Computed values

| compound | space group | system | functional | remark | conduction-band effective mass [mₑ] |
|---|---|---|---|---|---|
| trigonal Al7InN8 | P3m1, #156 | on the lattice of GaAl7N8 | PBE | - | 0.55 |
| Ga3InO6 | Cm | - | PBE | - | 0.18 |
| cubic lead zirconate | Pm-3m, #221 | - | LAK | - | 0.30 |
| monoclinic ZnMn2CdS4 | Pm, #6 | - | PBE | not the ground state; doubtful | 0.12 |
| tetragonal WZrLi2O6 | P4/m, #83 | - | PBE | doubtful | 0.65 |
| hexagonal Sc2O2S (scandium oxysulfide) | P63/mmc, #194 | +1.5% uniaxial strain along [1-100] | rSCAN | - | 0.79 |
| rhombohedral InScO3 | R3c, #161 | - | PBE | - | 0.39 |
| GeTiO4 | P312 | +1% biaxial strain in the (0001) plane | r²SCAN | - | 1.97 |
| orthorhombic AlB3N2As2 | Pmm2, #25 | at 4 GPa | LDA | doubtful: the gap is so narrow that the bands may be inverted | 0.40 |
| tetragonal zirconia | - | +2.4% uniaxial strain along [110] | LDA | - | 0.71 |
| HfTi3O8 | C2/m | +1.6% uniaxial strain along [001] | PBEsol | doubtful | 0.92 |
| YAlO3 | Cm | - | RPBE | - | 0.76 |